DFT results

Within DD-r2SCANH, Cs2BaCaZnSe4 (space group Cm) is found to have a calculated VBM–CBM gap of 3.44 eV.